DFT (LDA) gives GaLuY6O [F-43m] (remark: doubtful: it includes the strain energy of another functional's geometry) a formation energy of -0.8 eV per atom.

DFT (PBEsol) gives ordered Hf2Fe2CuRhAl0.5In1.5 [Fmm2] (remark: not the ground state) a formation energy of -0.3 eV per atom.

vdW-DF-C09 predicts that Mn2N [P63/mmc] has a formation energy of -0.7 eV per atom.

vdW-DF-C09 gives Al2MoTi3 [P-3m1] (remark: doubtful: it includes the strain energy of another functional's geometry) a formation energy of -0.4 eV per atom.

DFT (LDA) gives Sn2InAg9 [P-6m2] (remark: doubtful: it includes the strain energy of another functional's geometry) a formation energy of 0.1 eV per atom.

PET-OMat-S (machine-learned potential) predicts that Ni5CoFe2 [Pmmm] has a formation energy of -0.1 eV per atom.

SG4 predicts that ordered La4ScSbSe0.5S1.5 [C2/m] (remark: doubtful: it includes the strain energy of another functional's geometry) has a formation energy of -1.1 eV per atom.

r2SCAN+D3(BJ) predicts that Te3P4 [R-3m] has a formation energy of 0.2 eV per atom.